bare TiN(100), reaction WF6 → WF5* + F* at a full inhibitor layer of acetylacetone (enol) (bound by Hacac → C5H7O2* + ½ H2; 3.4 per nm²), 1.78 nm² cell, gas at 10 Pa | transition-state theory on optB88-vdW//r2SCAN+rVV10 (remark: not checked against measurements; a product has no bond to the surface, and might desorb; each molecule is taken to wait as the bound ion; its electronic state is in doubt; with estimated vibrations) | log10(k_−1/s⁻¹) for the reverse step at 400 °C -0.6
LuRe2 (space group P63/mmc, no. 194), r2SCAN structure | r2SCAN+SOC + Boltzmann transport with a constant relaxation time (remark: the same calculation in r2SCAN missed its lab check on Hall coefficients for a constant mean free path; the mean Hall coefficient's sign depends on the scattering that is assumed) | initial slope dρ_H/dB of the ordinary Hall resistivity for B ∥ a at 295 K (negative if electron-like) 2.11 ×10⁻¹⁰ m³/C | ordinary weak-field Hall coefficient at 295 K with the field along the c axis (negative for electron-like carriers) 6.28 ×10⁻¹⁰ m³/C | direction-averaged ordinary low-field Hall coefficient RH at 295 K (negative for electrons) 3.50 ×10⁻¹⁰ m³/C
gaseous HfMeF2, name: difluoro(methyl)hafnium | binary-encounter-Bethe (BEB) theory on Hartree-Fock orbitals with an ωB97M-V threshold (remark: not checked against measurements; Hartree-Fock's electronic state may differ from DFT's) | Maxwell-averaged electron ionisation rate coefficient ⟨σv⟩ at Te = 2 eV 3.9e-16 m³/s | Maxwell-averaged electron ionisation rate coefficient ⟨σv⟩ at Te = 3 eV 2.3e-15 m³/s | Maxwell-averaged electron ionisation rate coefficient ⟨σv⟩ at Te = 5 eV 1.2e-14 m³/s | Maxwell-averaged electron ionisation rate coefficient ⟨σv⟩ at Te = 10 eV 5.8e-14 m³/s
the reaction Al(CH3CH(CH2)CH3)2(acac)* → Al(CH3CH(CH2)CH3)2* + acac* on Al-terminated θ-CuAl2(001), acac: acetylacetonate | harmonic transition-state theory on r2SCAN+rVV10//rev-vdW-DF2 (remark: the same calculation in rev-vdW-DF2 missed its lab check on barriers; the surface itself rearranges; DFT didn't follow the whole path) | log10 of the reverse reaction rate per site in s⁻¹ at unit coverages and 300 °C 2.9